crystal  system  method  remark  result
adsorbate-free Si(001)-2×1 with SB steps in the rebonded configuration  reaction PH3(g) → PH2* + H* (dissociative adsorption) at two neighbouring rebonded atoms at a step's foot (bare Si and bare Si), 4.73 nm² cell  transition-state theory on r²SCAN+rVV10  this method missed its lab check on barriers; other bonds change too; the steps were kept buckled, though a level form with spins is lower in some methods  log10 k (s⁻¹) for barrier crossing from the adsorbed state, 400 °C 11.3; log10 k (s⁻¹) for barrier crossing from the adsorbed state, 600 °C 11.5; log10 k (s⁻¹) for barrier crossing from the adsorbed state, 800 °C 11.7; log10 k (s⁻¹) for barrier crossing from the adsorbed state, 1000 °C 11.8
SiO2(101) surface (α-cristobalite) bearing 4.9 OH/nm² as single silanols  reaction O-H* + SiMe2(NMe2)2 → O-SiMe(NMe2)2* + CH4 (first ligand exchange), 1.63 nm² cell  transition-state theory on r²SCAN+rVV10  this method missed its lab check on barriers  log10 k (s⁻¹) for barrier crossing from the adsorbed state, 100 °C -14.1; log10 k (s⁻¹) for barrier crossing from the adsorbed state, 200 °C -8.4; log10 k (s⁻¹) for barrier crossing from the adsorbed state, 300 °C -4.6; log10 k (s⁻¹) for barrier crossing from the adsorbed state, 400 °C -2.0